Simulation summary

compound, symmetry, system, method, remark, result, lab value
rhombohedral CrV4, No. 166, "(10-11) surface plane, 13.8 Å thick film", HSEsol, -, density of states within about 0.2 eV of the Fermi level 0.768 states/eV per atom, -
orthorhombic Al2InP2Sb, No. 44, "(010) surface plane, 12.4 Å thick film", DFT-PBEsol, -, ionization potential 4.52 eV, -
LaCuZnGa2, I-4m2, "Ni substituting for Cu, 1 in 5", DFT-r2SCAN, -, substitution energy -0.03 eV, -
tetragonal Ag2AlGaO4, No. 82, "Zn replacing Ga (Zn_{Ga}), substitution level 1/4", r²SCAN+rVV10, -, substitution energy 2.77 eV, -
Ga3Al2As5, I-4m2, -, DFT-PBEsol, -, calculated widest gap near the Fermi level 0.898 eV; calculated gap between filled and empty levels 0.898 eV, "Al0.40Ga0.60As (alloy, F-43m): band gap 1.92 eV (film, 296 K, band-edge photoluminescence peak energy, composition by AES)"
trigonal CoCu2Ni, No. 156, "neutral Ni-site vacancy (V_{Ni}), 36-atom simulation cell", r²SCAN+rVV10, -, density of states within about 0.4 eV of the Fermi level 0.685 states/eV per atom; spin polarisation near the Fermi level -58.51 %; largest spin moment on one atom 2.013 μB, -
rhombohedral Al4AsIn3Sb6, No. 160, -, DFT (LDA), -, calculated gap between filled and empty levels 0.000 eV, -
hexagonal AgAu3, No. 187, "(11-20) surface plane, 5.7 Å thick film", DFT-PBEsol, -, surface energy 1.17 J/m², -
orthorhombic FrI3Zn, No. 36, "(110) surface plane, 14.5 Å thick film", TASK, -, ionization potential 5.94 eV, -
triclinic CuO6Ta2, No. 2, "(100) surface plane, 3.6 Å thick film", DFT-r2SCAN, not the ground state, net magnetic moment 0.11 μB per atom, -
MnSnS4, P2/m, -, DFT (LDA), -, net magnetic moment 0.47 μB per atom, -
rhombohedral AuCu5Sn6, No. 148, "(11-20) surface plane, 10.8 Å thick film", DFT-HSE06, -, calculated band gap 0.00 eV, -
Li2BaSiTe4, I-42m, "(100) surface, 3.7 Å film", HSEsol, doubtful: it includes the strain energy of another functional's geometry, surface energy 0.35 J/m², -
monoclinic AuOP2Y2, No. 12, "F replacing O (F_{O}), substitution level 1/6", HSE12, -, density of states within about 0.4 eV of the Fermi level 0.119 states/eV per atom, -
monoclinic Sn2Te5, No. 12, "(010) surface plane, 8.6 Å thick film", DFT-HSE06, -, calculated band gap 1.13 eV, -
triclinic C3Cr2N5Ti6, No. 1, "F replacing N (F_{N}) (site 4 of 5), substitution level 1/10", DFT-PBEsol, -, lattice constant a 2.995 Å; lattice constant b 6.664 Å; lattice constant c 7.867 Å; mean distance from the doped site to its 6 nearest neighbours 2.282 Å; change in volume per atom 1.315 %, -
monoclinic Cr4MoS4Se8W, No. 8, -, PET-OMat-S (machine-learned potential), doubtful: it includes the strain energy of another functional's geometry, formation energy -0.60 eV per atom, -
rhombohedral Br2CsI, No. 166, "(10-10) surface plane, 3.7 Å thick film", r²SCAN+D4+SOC, doubtful: it includes the strain energy of another functional's geometry, surface energy 0.13 J/m², -
MnB4, Pnnm, "(010) surface, 8.0 Å film", DFT-PBEsol, -, mean distance to the nearest neighbour 1.746 Å; distance between the film's outermost nuclei 7.332 Å; shortest distance between two atoms 1.620 Å, -
tetragonal CuNb3, No. 129, "neutral Nb-site vacancy (V_{Nb}) (next to 5 Cu and 4 Nb), 32-atom supercell, Cu-rich conditions", vdW-DF2, doubtful: it includes the strain energy of another functional's geometry, formation energy 1.45 eV, -
monoclinic NbSb4V, No. 8, -, DFT-HSE06, -, density of states within about 0.2 eV of the Fermi level 0.116 states/eV per atom, -
monoclinic Au3Pd8, No. 12, "(100) surface plane, 8.5 Å thick film", DFT-r2SCAN, -, work function 4.99 eV, -
triclinic CuF6Pb, No. 2, "Al replacing Cu (Al_{Cu}), substitution level 1/4", DFT-HSE06, -, calculated gap between filled and empty levels 1.249 eV; net spin moment of the cell 2 μB; largest spin moment on one atom 0.836 μB, -
rhombohedral Al3InP4, No. 160, -, LAK, -, calculated widest gap near the Fermi level 1.894 eV; calculated gap between filled and empty levels 1.894 eV, -